Simulation summary

CdPSe3, sheet, +4% biaxial strain in its plane by GGA-PBEsol => E_vac − E_VBM 5.76 eV
TaZr2P3 (space group I4/mmm) by revTPSS => theoretical energy band gap 0.00 eV
Cd2ZnCl6, sheet, +3.6% biaxial strain in its plane by WC => energy difference ΔE with respect to the unstrained lattice 14.51 meV atom⁻¹, mean in-plane 2D stress (positive = tensile) 1.518 N/m
HfSSe (space group P3m1), under biaxial strain of +1% in the (0001) plane by PET-OMAD-S+D3(BJ) (machine-learned potential) => energy difference ΔE with respect to the unstrained lattice 1.893 meV atom⁻¹, avg. in-plane stress (+ = tension) 1.392 GPa